Simulation summary

compound & symmetry & system & method & remark & result \\
\hline
hcp Al & P63/mmc & - & AM05 & - & N(E) within ~0.4 eV of E$_F$ 0.440 states/eV per atom \\
Sn$_2$Ge$_7$C$_3$ & Cm, #8 & neutral Ge monovacancy (site 1 of 7), 48-atom cell, from the pure elements & DFT (PBEsol) & doubtful: it relaxed to a cell whose proportions differ from the given one's by over 8% & defect formation energy 1.58 eV \\
Ti$_2$ZnO(110) surface & Cmcm, #63 & 8.7 Å film & vdW-DF3-opt2 & - & N(E) within ~0.2 eV of E$_F$ 0.696 states/eV per atom \\
PdCo$_3$SiGe$_3$ & Cm, #8 & - & HSE06 hybrid DFT & - & N(E) within ~0.4 eV of E$_F$ 0.289 states/eV per atom \\